[ωB97M-V//r2SCAN+rVV10] SiMe2(NMe2)2 adsorbed on bare rutile TiO2(110), coverage 0.87 per nm², intact (remark: not checked against measurements; depends on the slab's thickness): adsorption energy, negative when adsorption is favourable = -1.60 eV
[r2SCAN+rVV10] SiH4 over fluorinated m-HfO2(001) (7.6 F_br per nm²), coverage 0.95 per nm², intact (remark: not checked against measurements; one of several forms of this termination; the surface is metastable, as it has a lower form): adsorption energy, negative when adsorption is favourable = -0.45 eV
[RPBE-D3//r2SCAN+rVV10] BF3 on unpassivated Cu2O(111), coverage 0.81 per nm², intact (remark: not checked against measurements): adsorption energy, negative when adsorption is favourable = -0.92 eV
[RPBE-D3//r2SCAN+rVV10] SiHMe3 adsorbed on Si(100)-(2×1), with one OH and one H on each dimer, and every OH on the same side of the row, coverage 0.85 per nm², intact (remark: not checked against measurements): adsorption energy, negative when adsorption is favourable = -0.39 eV